[LDA] tetragonal Hf8B5C3 [I4/mmm]: density of states within about 0.4 eV of the Fermi level = 0.402 states/eV per atom
[N12-SX] monoclinic K2CaSn2S4 [C2/m]: calculated smallest direct gap = 1.790 eV
[r²SCAN] HfVGa [P4/nmm]: energy of formation = -0.4 eV per atom
[HSE] SrAsH [P21/m]: calculated widest gap near the Fermi level = 1.245 eV, calculated gap between filled and empty levels = 1.245 eV
[GGA-PBEsol] orthorhombic CsKPt2O4 (010) surface [Amm2], 12.7 Å film: surface energy = 0.1 J/m²
[optB88-vdW] monoclinic ZrTiSe3Te [Pm], As_Te (next to 2 Ti and 1 Zr), 1 in 4 (remark: doubtful: it includes the strain energy of another functional's geometry): substitution energy = 0.9 eV
[TM] tetragonal Sc5CN4 [I4/m], V_Sc (q = 0) (next to 2 C and 4 N), 30-atom cell: density of states within about 0.4 eV of the Fermi level = 0.406 states/eV per atom
[HSE] tetragonal ScZrRuIn [P4mm]: calculated band gap = 0.0 eV
[LDA] La2NiZnO6 [R-3], (11-20) surface, 11.0 Å film: electron affinity = 5.9 eV
[HSE] tetragonal Y2PtAg (110) surface [P4/mmm], 5.0 Å film: work function = 3.0 eV
[PET-OMat-S (machine-learned potential)] monoclinic Hg2Mg3Se3Te2 [Cm]: energy of formation = -0.7 eV per atom
[r²SCAN] hexagonal NbAu2 [P6/mmm], Pb_Nb, 1 in 9: lattice constant a = 4.701 Å, lattice constant c = 2.765 Å, mean distance from the doped site to its 14 nearest neighbours = 3.054 Å, change in volume per atom = 2.519 %